Simulation summary

Compound, Space group, System, Functional, Remark, Result
*AlClF2 → *AlF2 + *Cl on Ni2Al3(10-11) (Al-terminated), -, -, harmonic transition-state theory on RPBE//rev-vdW-DF2, -, log₁₀ of the forward rate constant kf (s⁻¹) at 200 °C 8.7; log₁₀ of the forward rate constant kf (s⁻¹) at 300 °C 9.5; log₁₀ of the forward rate constant kf (s⁻¹) at 400 °C 10.1; base-10 logarithm of the per-site reverse rate constant in s⁻¹ at 300 °C and unit coverages 10.0; log10 of the fraction of gas-phase collisions with the surface that lead to reaction at 300 °C 0.0
diamond cubic Si, Fd-3m, "Se on Si's site next to Te on Si's site, charge 0, atom: Te with 3 Si at 2.57 Å and 1 Se at 3.26 Å, part of the defect", r2SCAN ΔSCF, "such values missed their lab check, which had only other elements; one k-point can split like atoms by about 0.3 eV; less sure, as charge may have moved towards the hole", Te 3d binding energy minus that of tellurium substituting for silicon in charge state +2 -1.64 eV; final-state contribution to the Te 3d core-level shift relative to Te on the Si site in charge state +2 -0.03 eV
gaseous Ru(MeCp)(dmpd), -, "name: (2,4-dimethylpentadienyl)(methylcyclopentadienyl)ruthenium", binary-encounter-Bethe (BEB) theory on Hartree-Fock orbitals with an ωB97M-V threshold, not checked against measurements, electron-impact total ionization cross section (TICS) at 8 eV 0.412 Å²; electron-impact total ionization cross section (TICS) at 10 eV 1.90 Å²; electron-impact total ionization cross section (TICS) at 12 eV 3.96 Å²; electron-impact total ionization cross section (TICS) at 15 eV 7.40 Å²
amorphous 1:4:1 indium-gallium-zinc oxide, -, "O atom (of a hydroxyl; neighbours Zn at 2.01 Å (which has 4 O), Ga at 2.01 Å (5 O); H at 0.966 Å; 0.97 Å from the defect) at interstitial H (charge +1; as a hydroxyl; nearest metals Ga at 2.4 Å, Ga at 2.4 Å, Zn at 2.4 Å, Ga at 2.8 Å and Zn at 3.1 Å)", HSE06 ΔSCF on r2SCAN geometries, "a learned potential made the glass; without the cell's charged background, about 0.2 eV higher per unit of positive charge", O 1s core-level shift (CLS) from the mean O binding energy in the pristine film 1.61 eV